First-principles data

1. monoclinic chromium tetraphosphide (001) surface (C2/c, #15), 5.3 Å slab: vdW-DF2 DOS near E_F (about ±0.2 eV) 0.618 states/eV per atom
2. tetragonal PdCuSn (001) surface (I4/mmm, #139), 6.8 Å slab: r2SCAN surface energy σ 0.8 J/m²
3. Ba2AuSb, thin (110)-oriented layer, ca. 12 Å thick, in the ordered crystal's own setting, outermost Sb sites occupied by P: PBEsol CBM depth below vacuum 2.4 eV
4. γ2-Mn5Al8 (R3m): MACE-MPA-0 (machine-learned potential) enthalpy of formation -0.2 eV atom⁻¹ [experimental value: formation enthalpy = -40.8 kcal/mol, or -0.136 eV/atom (298 K)]
5. Ag4Zn5Al (P4/mmm), (110) surface, 5.9 Å film: HISS (remark: doubtful: it includes the strain energy of another functional's geometry) surface energy σ 1.0 J/m²
6. trigonal Au3Bi5Sb (10-10) surface (P31m, #157), 11.7 Å slab: PET-OMat-S (machine-learned potential) surface energy σ 0.4 J/m²
7. trigonal CaBi2O6 (P-31m, #162), barium incorporated on the calcium sublattice, 1 of 6 replaced: DSH computed largest energy gap near the Fermi level 3.795 eV, computed E_gap (HOMO-LUMO) 3.795 eV
8. rhombohedral Li2TeI6 (R-3, #148): rVV10 single-crystal elastic constant C13 10.04 GPa, single-crystal elastic constant C33 25.86 GPa, single-crystal elastic constant C44 7.39 GPa, Poisson's ratio from the Hill-averaged bulk and shear moduli 0.275
9. monoclinic Y3Sc2AlN6 (Cm, #8), phosphorus incorporated on the nitrogen sublattice (next to 2 Al and 4 Y), 16.7% P-doped: r2SCAN cell parameter a 15.82 Å, length of lattice vector b 3.310 Å, lattice parameter c 6.713 Å, average distance from the dopant site to its 6 nearest neighbors 2.631 Å, relative change in volume per atom 12.73 %
10. monoclinic Rb8Pt2AsP3 (Cm, #8): r2SCAN mean nearest-neighbor distance d_NN(As) 2.357 Å, mean nearest-neighbor distance d_NN(P) 2.232 Å
11. cubic IrBiS (P2_13, #198): r2SCAN volume 20 A^3/atom
12. tetragonal SrTa2Nb2O6 (P4/mmm, #123), titanium incorporated on the tantalum sublattice, 1 of 6 replaced: r2SCAN cell parameter a 4.150 Å, lattice parameter c 8.069 Å, average distance from the dopant site to its 5 nearest neighbors 2.051 Å, relative change in volume per atom -0.612 %